Task: estimate the HSE06 result for a germanium dangling bond back-bonded to three germanium atoms near the interface of GeO2 with Ge(001) (1.5 Å into the Ge from interface 2, total charge 0, reaction: Ge• + NH3 → Ge-NH2 + H) (remark: one path at one site in one model; the bonds that change differ from those named; the released atom ends up bonded, not free; an end point may not be fully relaxed; may include a change elsewhere in the stack; not checked against measurements).
Answer: EIS relative to neutral DB + NH3(g) 0.11 eV, apparent activation energy relative to the separated neutral dangling bond and gas-phase NH3 1.54 eV and EFS relative to neutral DB + NH3(g) 0.42 eV